formula	space group	case	method	remark	result
amorphous SiO2 with 1.4 free OH per nm²	-	reaction Si(SCH3)2* + CH3SH(g) → Si(SCH3)3* + H* (on O) at a top Si atom (originally bonded to 4 O), 1.45 nm² cell	ωB97M-V//r²SCAN+rVV10	not checked against measurements; a state is an ion pair, not a neutral adsorbed molecule; a state may be metastable; another Si also takes a fifth neighbour, which the equation doesn't show; one patch of a glass that a learned potential made; the site is in a strained three-membered ring; the surface is metastable, as it has a lower form	reaction energy of the ligand's uptake -0.28 eV
In diffusion along the symmetric tilt grain boundary of hcp Ru with boundary plane (10-11) and tilt axis [1-210]	-	-	RPBE	the same calculation in r2SCAN missed its lab check	migration barrier of the pair of substitutional In and a vacancy on Ru sites (along [1-210]) 2.10 eV; migration barrier of the pair of substitutional In and a vacancy on Ru sites (along [10-1-2]) 2.79 eV
hexagonal La2O3	No. 164	lanthanum-site manganese, charge +1, spin 3/2, about Cs symmetry, nucleus: O with 1 Mn at 1.79 Å and 3 La at 2.55 to 2.70 Å, 1.79 Å from the atom with the most spin, mean of 2 alike	DD-PBE0 on HSE06 geometries	this charge is never the stable one	isotropic ¹⁷O hyperfine coupling a -4.68 MHz; axial ¹⁷O hyperfine coupling b (A∥ = a + 2b) 7.22 MHz; quadrupole coupling eQVzz/h of ¹⁷O -4.75 MHz; net spin on the atom (in its Voronoi cell) 0.053 electrons
zinc-blende InP	F-43m	In on P's site, charge 0, spin 1, about C3v symmetry, nucleus: In with 4 P at 2.55 to 2.56 Å, 6.48 Å from the atom with the most spin, mean of 6 alike	DD-PBE0 on HSE06 geometries	the isotropic part lacks core polarization	isotropic ¹¹⁵In hyperfine coupling a 28.0 MHz; axial ¹¹⁵In hyperfine coupling b (A∥ = a + 2b) 3.77 MHz
amorphous In-Ga-O with In:Ga = 1:1	-	Ga atom (with a share of the trapped electrons; neighbours O at 1.91, 1.92, 2.04 and 2.08 Å; nearest metal Ga at 3.00 Å; 1.52 Å from the defect) at an O vacancy (charge 0; the missing O was bonded to 3 In and 1 Ga; nearest metals Ga at 1.5 Å, In at 2.0 Å, In at 2.4 Å, In at 2.5 Å and Ga at 3.5 Å)	LAK on r²SCAN geometries	such values missed their lab check; a learned potential made the glass	quadrupole coupling C_Q of ⁷¹Ga -17.3 MHz; field-gradient asymmetry η 0.38
HCOOH* → COOH* + H* on Mo(321) precovered with 7.2 Cl/nm²	-	lateral cell area: 1.11 nm²	r²SCAN+rVV10//rev-vdW-DF2	the same calculation in rev-vdW-DF2 missed its lab check on clean surfaces' barriers; the barrier may be too high, as the path starts above the reactants' lowest state	reverse activation barrier from the separately adsorbed products 1.24 eV; energy of the transition state less that on the clean surface, both relative to the gas 1.05 eV
pristine (1-102) facet of α-phase Al2O3	-	surface Al atom (bonded to 5 O, and to O of the adsorbate; 0.1 Å below the adsorbate-free surface's top heavy atom; one of 2 alike) beside intact adsorbed acetic acid, θ = 0.82 nm⁻²	PBEsol ΔSCF on r²SCAN+rVV10 geometries	at best metastable, as a reacted form is lower	core-level Al 2p3/2 binding-energy shift (relative to the substrate's own line) 0.01 eV
single indium adatom on the (110) surface of tungsten with half a monolayer of oxygen ordered (2×1) in threefold hollow sites	-	no chemical reaction with the support	RPBE	the same calculation in r2SCAN+rVV10 missed its lab check	binding energy against the free atom (positive if bound) 2.07 eV
amorphous In-Ga-O with In:Ga = 1:2	-	O atom (bonded to 1 In and 2 Ga; 2.95 Å from the defect) (the lower in coupling of 2 such) at an O vacancy holding one H (charge +1; as H on metal; the missing O was bonded to 2 In and 1 Ga; nearest metals Ga at 1.9 Å, In at 2.7 Å, Ga at 3.0 Å, Ga at 3.2 Å and In at 3.2 Å)	HSE06 on r²SCAN geometries	such values missed their lab check; a learned potential made the glass	quadrupole coupling C_Q of ¹⁷O 5.10 MHz
adlayer of AlCl on the Al-terminated (110) surface of D0₂₃-type ZrAl3	-	lateral cell area: 1.47 nm²	optB88-vdW//rev-vdW-DF2	not checked against measurements	mean adsorption energy per adsorbate (negative if bound) (9.5 per nm²) -1.81 eV
hydroxyl-terminated monoclinic HfO2(-111) with 2.3 terminal and 2.3 bridged OH per nm²	-	band of the O-H stretch of OH bonded to two Hf (one mode per cell) at the reacting site after the step O-MoF5* + H2O → O-MoF4(OH)* + HF (earlier: MoF6 binds at O-H and loses F as HF), A_cell = 1.3 nm²	r²SCAN+rVV10	other bonds also changed, which the equation doesn't show; the product may have lower forms	mean length of the stretching bonds 0.960 Å; Cartesian force constant between the bond's two atoms (along the bond) 50.5 eV/Å²
amorphous Ga-Zn-O with Ga:Zn = 1:1	-	O atom (bonded to 3 Zn; 2.51 Å from the defect) at an O vacancy with one H 2.2 Å away (charge -1; as H on metal; the missing O was bonded to 1 Ga and 3 Zn; the metals nearest to the vacant site are Ga at 1.5 Å, Zn at 1.7 Å, Zn at 1.8 Å, Zn at 2.0 Å and Ga at 3.3 Å)	HSE06 on r²SCAN geometries	such values missed their lab check; a learned potential made the glass; metals trap two of the electrons	quadrupole coupling C_Q of ¹⁷O 4.24 MHz